Computed values

Calculations on one H2 molecule in amorphous GeO2 (at one cell's bottleneck, in a ring of 7 Ge and 7 O atoms, centred 2.31 Å from the nearest atom of the undisturbed glass, closest contact H to O 2.49 Å) with r2SCAN+rVV10 (remark: not checked against measurements; a learned potential made the glass; one of the path's saddles is unconfirmed, so the barrier may be too low) yield a gas permeation barrier, taken as the maximum insertion energy along the easiest path through the glass with respect to the free gas of 0.13 eV, a percolation barrier for diffusion through the glass, measured from the deepest site of 0.24 eV and a change in the permeation barrier due to zero-point motion of 0.09 eV. With HSE06, we obtain for N on O's site with added F near the interface of amorphous SiO₂ on amorphous InGaZnO₄ (model 2) (3.5 Å into the a-InGaZnO₄ from interface 1) (remark: one site in one model; includes a wider rearrangement of the stack; an unsure charge correction; not checked against measurements) a fluorine binding energy with respect to interstitial F 7.0 Å into amorphous InGaZnO₄ (positive = bound), Fermi level in the middle of the amorphous InGaZnO₄ band gap of 0.72 eV. Calculations on iodine replacing phosphorus in Ga₃AlP₄ [No. 215] (atomically ordered alloy) with r2SCAN with HSE06 band edges yield a (+2/0) defect level above the top of the valence band of 1.75 eV and a (+2/0) defect level below the bottom of the conduction band of 0.54 eV. Calculations on adsorbed CH₃OH on the Mo–Si-terminated t-MoSi₂(110) surface (t = tetragonal) with optB88-vdW//rev-vdW-DF2 (remark: the same calculation in rev-vdW-DF2 missed its lab check) yield a ΔE_ads (negative for stable adsorption) of -0.90 eV and an energy of formation from CH₄(g), H₂O(g) and H₂(g) of 0.25 eV. With PBEsol on HSE06 geometries, we obtain for La on Hf's site next to Si on Hf's site in HfZrO4 [Pc] (polar orthorhombic phase, Hf and Zr in alternate (001) planes, charge 0, spin 1/2, about C1 symmetry, nucleus: O with 1 Si at 1.69 Å, 1 Zr at 2.26 Å and 1 La at 2.61 Å, 2.09 Å from the atom with the most spin) (remark: a lower, rearranged state exists) an isotropic ¹⁷O HFCC of -61.3 MHz, an A_dip(¹⁷O) (A∥ = A_iso + 2A_dip) of -50.1 MHz, a nuclear quadrupole coupling constant of ¹⁷O of 5.90 MHz and a net spin within the atom's Voronoi cell of 0.314 electrons. Calculations on the reaction Cl* + H* → HCl(g) (recombinative desorption) at a threefold atom at the trench's edge and the dimer atom that it bears (In-Cl and As-H) on β2(2×4) InAs (001) slab with an otherwise bare surface (A = 2.96 nm² per surface cell) with rev-vdW-DF2//r2SCAN+rVV10 (remark: not checked against measurements) yield a reaction energy ΔEr to the isolated products of 1.05 eV, a reaction energy with products still adsorbed of 0.80 eV and a desorption energy of the gaseous product of 0.25 eV. With optB88-vdW on rev-vdW-DF2 geometries, we obtain for an ordered monolayer of the alcohol C10H5F17O (R-OH → RO* + ½ H2, R = 1H,1H,2H,2H-perfluorodecyl) on clean Cu(111) (coverage 2.6 molecules nm⁻², 1 per surface cell) (remark: not checked against measurements; noisy by about 0.05 eV) a work function of the surface without the monolayer of 5.09 eV. With r2SCAN on r2SCAN+rVV10 geometries, we obtain for a surface Ta atom (bonded to 10 Ta, and to B and Cl of the adsorbate; 0.1 Å above the adsorbate-free surface's top heavy atom; Ta-Ta 2.77 to 3.38 Å, Ta-adsorbate B 2.59 Å, Ta-adsorbate Cl 2.66 Å) beside reacted BCl3 (split into BCl (on Ta) and 2 × Cl (on Ta)) on bare Ta(110) (coverage 0.81 per nm²) (remark: other products may be lower) a Bader charge on Ta in the ground state of 0.35 e and a Q_Bader of Ta (final state, incl. core-hole charge) of -0.35 e. Calculations on a Pca2_1 HfO₂ (111) slab in vacuum (10 cation layers) (P ∥ c, OH⁻(ads) on the P+ face and H⁺(ads) on the P− face, 1 of each per 45 Å² cell) with r2SCAN+rVV10 (remark: not checked against measurements) yield a ⟨d(M–OH)⟩ for μ_2-OH on the P+ face of 2.25 angstrom and an average Bader charge qB of OH bridging 2 cations on the positively polarised face of -0.68 e. Calculations on vanadium (V, which isn't a vacancy) on Zr's site in monoclinic ZrO2 [P21/c] (charge +2, spin 1/2, about C1 symmetry, nucleus: O with 1 V at 1.71 Å and 2 Zr at 2.28 to 2.45 Å, 2.6 Å from the atom with the most spin) with DD-PBE0 on HSE06 geometries (remark: a lower, rearranged state exists) yield an isotropic ¹⁷O HFCC of -4.28 MHz, an A_dip(¹⁷O) (A∥ = A_iso + 2A_dip) of -4.25 MHz, a nuclear quadrupole coupling constant of ¹⁷O of -1.71 MHz and a net spin within the atom's Voronoi cell of 0.023 electrons. Calculations on oxygen trapped by the nitrogen vacancy in Ta₄N₅ [No. 87] (most favorable of the nonequivalent N sites, O surrounded by 5 Ta and 1 N, counting the cost of creating the vacancy, chemical potentials of O from gaseous O₂ and of N from its elemental phase) with RPBE on rescaled r2SCAN geometries (remark: not checked against measurements) yield a heat of solution without zero-point correction of -1.32 eV and an energy of solution corrected for zero-point vibrations using r2SCAN frequencies of -1.30 eV. With HSE06, we obtain for an Al vacancy near the interface of a Si₃N₄ layer on the polar faces of Al₀.₂₅Ga₀.₇₅N (depth 3.2 Å into Al₀.₂₅Ga₀.₇₅N from interface 1 (metal-face Al₀.₂₅Ga₀.₇₅N(0001)/Si₃N₄ interface), bonded to 4 N) (remark: one site in one model; a nearby site is lower; a lower state of another sort isn't counted; the defect moves or rebonds away from this site; this method missed its lab check) a -2/-3 CTL relative to the Al₀.₂₅Ga₀.₇₅N VBM of 2.27 eV, a trap depth below the Al₀.₂₅Ga₀.₇₅N conduction band edge, -2/-3 transition of 1.46 eV, a (-2/-3) charge transition level above the VBM of amorphous Si₃N₄ of 1.48 eV and a (-2/-3) charge transition level below the CBM of amorphous Si₃N₄ of 2.96 eV.